First-principles data

amorphous SiO2 with 4.1 OH per nm², tricarbonyl(1,3-cyclohexadiene)ruthenium adsorbed on a full inhibitor layer of bis(dimethylamino)dimethylsilane (bound by SiMe2(NMe2)2 + H* → SiC4H12N* + C2H7N; 2.1 per nm²), less one molecule per cell,, 1.45 nm² cell, gas at 10 Pa
functional: transition-state theory on rev-vdW-DF2//r2SCAN+rVV10
remark: not checked against measurements; one patch of a glass that a learned potential made; the reference layer relaxed to a lower form; the slab has a lower form; with estimated vibrations
log10 of the equilibrium fractional coverage by the intact molecule at 250 °C, ignoring reactions: -8.9

amorphous Al2O3 with 7.2 OH per nm², bis(ethylbenzene)molybdenum adsorbed on a full inhibitor layer of acetic acid (bound by AcOH + OH* → C2H3O2* + H2O; 5.4 per nm²), 1.11 nm² cell, gas at 10 Pa
functional: transition-state theory on rev-vdW-DF2//r2SCAN+rVV10
remark: not checked against measurements; one patch of a glass that a learned potential made; the reference layer relaxed to a lower form; the slab has a lower form; with estimated vibrations
log10 of the equilibrium fractional coverage by the intact molecule at 250 °C, ignoring reactions: -9.0

bare W(110) surface, dichlorobis(cyclopentadienyl)hafnium adsorbed on a full inhibitor layer of bis(dimethylamino)dimethylsilane (bound by SiMe2(NMe2)2 → SiC4H12N* + C2H6N*; 1.3 per nm²), 1.48 nm² cell, gas at 10 Pa
functional: transition-state theory on optB88-vdW//r2SCAN+rVV10
remark: not checked against measurements; the inhibitors move aside, over an unknown barrier; with estimated vibrations
log10 of the equilibrium fractional coverage by the intact molecule at 250 °C, ignoring reactions: -9.5

bare Ru(0001) surface, 1-hexene adsorbed, 1.01 nm² cell, gas at 10 Pa
functional: transition-state theory on r2SCAN+rVV10
log10 of the equilibrium fractional coverage by the intact molecule at 250 °C, ignoring reactions: 0.0